First-principles data

GGA-PBEsol predicts that In2La3 in Immm (-2.4% biaxial strain parallel to (010)) has an electronic DOS in a window of about ±0.2 eV centered on the Fermi energy of 0.861 states/eV per atom, a strain energy Es of 7.662 meV/atom and a mean in-plane normal stress in the tension-positive convention of -1.752 GPa.

r²SCAN predicts that Ag2Au4Ca in I4/mmm has an electronic DOS in a window of about ±0.2 eV centered on the Fermi energy of 0.300 states/eV per atom.

AM05 gives RhZrTa4 in P4/mmm an electronic DOS in a window of about ±0.2 eV centered on the Fermi energy of 0.977 states/eV per atom.

GGA-PBEsol predicts that PdFe3B2 in Fmm2 has an electronic DOS in a window of about ±0.2 eV centered on the Fermi energy of 0.602 states/eV per atom, a spin polarisation in the vicinity of the Fermi level of -19.07 % and a largest on-site spin moment of 2.183 Bohr magnetons.